compound; case; theory; remark; core-level Si 2p3/2 binding-energy shift (relative to Si bonded to N and 3 C in gaseous SiMe3(NEt2)) [eV]; initial-state part of the Si 2p3/2 shift (relative to Si bonded to N and 3 C in gaseous SiMe3(NEt2)) [eV]; final-state (screening) part of the Si 2p3/2 shift (relative to Si bonded to N and 3 C in gaseous SiMe3(NEt2)) [eV]
OH-terminated α-cristobalite SiO2(101) bearing 4.9 single Si–OH groups per square nanometer; "Si atom (in C6H16NSi; bonded to N and 2 C, and to O of the surface) of the adsorbed product of the step O-H* + SiMe3(NEt2) → O-SiMe2(NEt2)* + CH4, surface concentration Γ = 0.61 nm⁻²"; r²SCAN ΔSCF on r²SCAN+rVV10 geometries; "not checked against measurements; the product may have lower forms"; 1.16; 1.62; -0.46